Crystal; Symmetry; Case; Theory; Remark; Result
reaction Rh(hfac)(CO)2(g) + 1/2 H2(g) + 2 O2(g) → Rh(s) + CF3CHO(g) + CF2O(g) + 2 CO2(g) + 2 CO(g) + HF(g); -; hfac: hexafluoroacetylacetonate; optB88-vdW//rev-vdW-DF2; this method missed its lab check, putting depositions too far uphill; "ZPE-uncorrected reaction energy (electronic energies only) -6.75 eV; Gibbs reaction energy at 200 °C, all gases at 1 bar each -9.52 eV; Gibbs reaction energy at 300 °C, all gases at 1 bar each -10.07 eV; Gibbs reaction energy at 400 °C, all gases at 1 bar each -10.62 eV"
Y(OH)2⁺ + OH + 2e⁻ channel in electron ionization of gas-phase Y(OH)3; -; -; CCSD(T)//ωB97X-D3(BJ); not checked against measurements; thermochemical onset at 0 K 11.05 eV
BN; F-43m; interstitial Mg, charge +2; r²SCAN + T-matrix; "not checked against measurements; the defect's scattering is probably a little low; a weak resonance can come from the cell's size"; resonant frequency of phonon–defect scattering 8.6 THz
W17O47; P2/m; -; rev-vdW-DF2; "open d shells are described poorly without a U; only collinear orders in a small cell were searched"; "net moment m per formula unit 0.92 Bohr magnetons; max. atomic moment 0.24 Bohr magnetons"
interstitial H in a stack of monoclinic HfO2(001) sandwiched between Ti3AlC(001) electrodes; -; defect in the m-HfO2 layer, 8.5 Å away from the electrode's terminating plane at interface 1, at a density of 7.5 × 10¹³ cm⁻²; HSE; "one site in one model; run without spin; only one void was searched; not checked against measurements"; formation energy at the Fermi energy of the electrode, using the H2 molecule as the chemical potential reference 0.48 eV
BiSnK2; Pbcm; r2SCAN-relaxed structure, c < a < b; LAK + Boltzmann transport with a constant mean free path; "the same calculation in r2SCAN missed its lab check; without dispersion, so weakly bound layers or chains may lie too far apart; so anisotropic that a polycrystal's value can lie far from the mean"; apparent charge-carrier density from the modulus of the mean Hall constant at 295 K 0.0437 ×10²² cm⁻³
N2 adsorbed on Ru(0001) precovered with 1.9 (EtCp) per nm²; -; 1.59 nm² cell; r²SCAN+rVV10//rev-vdW-DF2; "the same calculation in rev-vdW-DF2 missed its lab check on clean surfaces; the clean surface's cell may differ in width"; change in adsorption energy relative to the clean surface (positive = weaker binding) -0.10 eV
F occupying the oxygen site in amorphous 4:1:1 In-Ga-Zn oxide; -; mean over sites, E_F = E_c, versus ½F2 and ½O2; HISS; "a learned potential made the glass; not checked against measurements; the sites that gave a value needn't be typical; some sites trap no further electrons; some of its traps are shallow in r2SCAN, and may ionise in a larger cell"; formation energy in charge state -1 1.02 eV
surface-bound Mo(NH2)F3 on (001)-oriented, Mo/N-terminated beta-phase Mo2N; -; -; rev-vdW-DF2; this method missed its lab check; reaction energy to form it from solid molybdenum and gaseous HF, NH3 and H2 -5.00 eV
bare rutile TiO2(110); -; etch step CF3I(g) → CF3 (on 1 O and 1 Ti) + I (on 1 Ti) (CF3I breaking its C-I bond), 1.15 nm² cell; HSE06-D3(BJ)//r²SCAN+rVV10; "not checked against measurements; sensitive to the slab's thickness"; "pre-reaction adsorption energy, negative for a bound state -0.74 eV; energy of reaction, separated reactants to product -2.12 eV"
hydroxylated m-HfO2(-111) (2.3 terminal OH and 2.3 μ-OH per nm²); -; "band of the antisymmetric Hf-O stretch of O bonded to three Hf (mixed with the skeletal bend at Hf bonded to Cl and six O; one mode per cell) at the reacting site before the step O-HfCl3* + H2O → O-HfCl2(OH)* + HCl (earlier: HfCl4 binds at O-H and loses Cl as HCl), cell area 1.3 nm²"; r²SCAN+rVV10; not checked against measurements; IR band intensity per simulation cell (electric field along the surface normal) 85 km/mol
amorphous multicomponent oxide with In, Ga and Zn cations in a mole ratio of 10:1:1; -; "O atom (bonded to 4 In; 3.74 Å from the defect) at interstitial H (charge -1; as a hydroxyl; nearest metals In at 2.4 Å, In at 2.5 Å, In at 2.5 Å, In at 2.6 Å and In at 3.1 Å)"; r²SCAN; "not checked against measurements; a learned potential made the glass; it may ionize in a larger cell; metals trap two of the electrons, and in HSE06 such forms are almost never as stable as charge +1; includes a lasting rearrangement of the glass; without the cell's charged background, about 0.2 eV higher per unit of positive charge; with the core hole its sign may differ"; "O 1s BE shift (initial state only) vs. mean O BE of the defect-free film -0.18 eV; initial-state O 1s core-level binding energy shift relative to the same atom in the defect-free structure 0.14 eV"